{"compound": "ordered Ta0.5Nb0.5Mo3", "space_group": "P4/mmm, No. 123", "system": "Nb_{Mo} (q = 0) (site 3 of 3), supercell size: 32 atoms", "method": "DFT (r2SCAN)", "near-Fermi-level density of states (DOS, window half-width ≈ 0.4 eV) [states/eV per atom]": 0.512}
{"compound": "NiZnAs(0 0 1) surface", "space_group": "P4/nmm, No. 129", "system": "16.6 Å thick", "method": "hybrid DFT (HSE06)", "near-Fermi-level density of states (DOS, window half-width ≈ 0.2 eV) [states/eV per atom]": 0.377}
{"compound": "ordered Ga0.625Al0.375Te0.125Se0.875", "space_group": "P3m1, No. 156", "system": "P_{Se} (site 3 of 7), 1 in every 21 substituted", "method": "rev-vdW-DF2", "calculated largest spacing between adjacent energy levels near the Fermi level [eV]": 0.517, "calculated occupied-unoccupied gap [eV]": 0.000}
{"compound": "Co3GaAl2", "space_group": "P4/mmm, No. 123", "system": "Cu_{Ga}, 1 in every 4 substituted", "method": "PBEsol+DMFT", "long-time d-shell moment in the paramagnet (maximum over sites) [Bohr magnetons]": 0.134, "instantaneous d-shell moment (maximum over sites) [Bohr magnetons]": 1.347}